Calculated properties

Task: estimate the r²SCAN+D3(BJ) result for Pt5Se6Te4 (P3m1) (+1.5% uniaxial strain along [11-20]).
Answer: D(E) averaged from about 0.4 eV below to about 0.4 eV above EF 0.308 states/eV per atom, E_strain 1.900 meV atom⁻¹ and longitudinal stress in uniaxial tension (+) or compression (−) 1.857 GPa

Task: estimate the PET-OMAD-S+D3(BJ) (machine-learned potential) result for orthorhombic Cs2TlCl3 (Immm, No. 71) (+1.5% biaxial strain in the (001) plane, other dimensions held) (remark: without LO-TO splitting).
Answer: ω_max(Γ) 131 cm-1

Q: What does HSE06 hybrid DFT give for cubic ZrPtSi (F-43m, No. 216)?
A: The calculated bandgap energy is 1.76 eV.

Q: What does r2SCAN meta-GGA give for Na2LiRhCl6 (R3)?
A: The a-axis lattice constant is 6.438 angstrom, the cell length c is 19.75 angstrom, the density is 2.589 g/cm3, the mean NN distance is 2.458 angstrom, the smallest first-neighbour distance of chlorine is 2.366 angstrom and the maximum first-shell Cl–neighbour separation r_max is 2.826 angstrom.

Task: estimate the TPSS result for rhombohedral Sr2AsBr (R-3m, No. 166) (+1.2% biaxial strain in the (0001) plane).
Answer: calculated bandgap energy 1.50 eV

Task: estimate the PBEsol+DMFT result for tetragonal TiGaAl2 (I4/mmm, No. 139) (on the lattice of ZrGaAl2).
Answer: maximum dynamically screened moment of a d shell in the paramagnetic state 0.154 Bohr magnetons, largest unscreened (instantaneous) d-shell local moment 1.662 Bohr magnetons and quasiparticle mass renormalisation 1.147

Task: estimate the PET-OMAD-S (machine-learned potential) result for cubic YRu (Pm-3m, No. 221).
Answer: incompressibility 111 GPa

Q: What does DFT-LDA give for trigonal HfZrTi2S8 (P3m1, No. 156)?
A: The formation energy is -1.56 eV per atom.

Task: estimate the r2SCAN meta-GGA result for trigonal BeCd2Te3 (P3m1, No. 156).
Answer: a-axis lattice constant 4.413 angstrom, cell length c 22.02 angstrom, density 5.516 g/cm3 and mean NN distance 2.644 angstrom

Q: What does HSE06+D3(BJ) give for monoclinic C6N4 (P21/c, No. 14) (at 1.5 GPa)?
A: The lowest Γ-point phonon frequency excluding acoustic modes (imaginary reported as negative) is 47.12 cm-1.

Task: estimate the vdW-DF3-opt2 result for rhombohedral KNbO2 (R3m, No. 160).
Answer: V/N 12.6 Å³/atom

Q: What does r2SCAN meta-GGA give for monoclinic Sr2PtTeO6 (C2/m, No. 12) (remark: without LO-TO splitting)?
A: The ω_max(Γ) is 729 cm-1.

Q: What does vdW-DF-cx give for orthorhombic OsOI2 (Immm, No. 71)?
A: The D(E) averaged from about 0.2 eV below to about 0.2 eV above EF is 0.362 states/eV per atom and the mean Fermi velocity ⟨vF⟩ is 6.009 10⁵ m/s.

Q: What does HSE06 hybrid DFT give for cubic NaCaAlH6 (F-43m, No. 216)?
A: The average electron effective mass is 0.51 m_e.

Q: What does HSE06 hybrid DFT give for rhombohedral CrMoSi3C5 (R3m, No. 160)?
A: The magnetic moment is 0.21 μB per atom.

Q: What does rigid-ion Morse (force field) give for cubic Mg6GeO8 (Fm-3m, No. 225) (at 3 GPa)?
A: The V/N is 10.0 Å³/atom.